## Hg₃SnF₆ (space group #148)
an independent-particle absorption spectrum (r2SCAN, shifted to HSE06's gap) results
birefringence at 589 nm: 0.992
n(589 nm): 2.20
calculated absorption onset relative to the band gap: 0.37 eV

## TeBr₂Cl₂ (space group #121)
an independent-particle absorption spectrum (r2SCAN+rVV10, shifted to HSE06's gap) results
birefringence at 589 nm: 0.191
n(589 nm): 2.36
calculated absorption onset relative to the band gap: 0.04 eV

## Hg₄BrF (space group #107)
an independent-particle absorption spectrum (r2SCAN+rVV10, shifted to HSE06's gap) results
birefringence at 589 nm: 4.525
calculated absorption onset relative to the band gap: 0.02 eV

## SrMg₂MoN₄ (space group #121)
an independent-particle absorption spectrum (r2SCAN, shifted to HSE06's gap) results
birefringence at 589 nm: 0.017
n(589 nm): 2.49
calculated absorption onset relative to the band gap: 0.05 eV

## Cu₂ZnI₂Cl₄ (space group #3)
an independent-particle absorption spectrum (r2SCAN+rVV10, shifted to HSE06's gap) results
birefringence at 589 nm: 1.671
calculated absorption onset relative to the band gap: 0.01 eV

## Rb2OTe (space group P321)
an independent-particle absorption spectrum (r2SCAN, shifted to HSE06's gap) results
birefringence at 589 nm: 0.053
n(589 nm): 2.06
calculated absorption onset relative to the band gap: 0.06 eV

## Ge₂ICl₃ (space group #11)
an independent-particle absorption spectrum (r2SCAN+rVV10, shifted to HSE06's gap) results
birefringence at 589 nm: 0.380
n(589 nm): 2.40
calculated absorption onset relative to the band gap: 0.21 eV

## Ca₂BCF₃ (space group #54)
an independent-particle absorption spectrum (r2SCAN+rVV10, shifted to HSE06's gap) results
birefringence at 589 nm: 0.112
n(589 nm): 1.50
calculated absorption onset relative to the band gap: 0.07 eV

## BC₂N (space group #38)
an independent-particle absorption spectrum (r2SCAN+rVV10, shifted to HSE06's gap) results
birefringence at 589 nm: 3.267
calculated absorption onset relative to the band gap: 0.27 eV

## BCN (space group #38), gap: HSE06, wavelength: 589, thickness: 500
r2SCAN with independent particles and HSE06's gap, at 589 nm results
birefringence at 589 nm: 1.128

## rhombohedral NaAsF6 (space group R-3), gap: own, wavelength: 589, thickness: 500
r2SCAN results
birefringence at 589 nm: 0.000
Abbe value: 77.6

## AgMoO₂(AsO₄) (space group #33)
an independent-particle absorption spectrum (r2SCAN, shifted to HSE06's gap) results
birefringence at 589 nm: 0.232
n(589 nm): 2.17
calculated absorption onset relative to the band gap: 0.14 eV

## NaNbMoO₆ (space group #146)
an independent-particle absorption spectrum (r2SCAN, shifted to HSE06's gap) results
birefringence at 589 nm: 0.202
n(589 nm): 2.35
calculated absorption onset relative to the band gap: 0.13 eV

## Ca2NBr (space group R-3m)
an independent-particle absorption spectrum (r2SCAN, shifted to HSE06's gap) results
birefringence at 589 nm: 0.030
n(589 nm): 2.18
calculated absorption onset relative to the band gap: 0.02 eV

## K3In5Se8 (space group P422)
an independent-particle absorption spectrum (r2SCAN+rVV10, shifted to HSE06's gap) results
birefringence at 589 nm: 0.188
n(589 nm): 2.79
calculated absorption onset relative to the band gap: 0.07 eV

## B₂S₃ (space group #167)
an independent-particle absorption spectrum (r2SCAN, shifted to HSE06's gap) results
birefringence at 589 nm: 0.982
n(589 nm): 2.52
calculated absorption onset relative to the band gap: 0.14 eV